Calculated properties

| Formula | Case | Functional | Remark | dTS(Mo–Cl) of the bond formed in the reaction [Å] | dTS(O–Hf) of the bond formed in the reaction [Å] | Cl–Hf separation at the saddle point for the bond that breaks [Å] | Lower bound on the imaginary frequency of the transition state [cm-1] | ZPE correction to ETS (reference: separated reactants) [eV] |
|---|---|---|---|---|---|---|---|---|
| chlorinated monoclinic HfO2(-111) slab with a terminal Cl density of 2.3 nm⁻² and a bridging Cl density of 6.9 nm⁻² | reaction Cl* + MoO2Cl2 → MoO2Cl3* (bound by one of its O in the place of that Cl), A = 1.31 nm² per cell | r2SCAN+rVV10 | includes the strain of a crowded layer | 2.75 | 2.85 | 2.62 | 64 | 0.02 |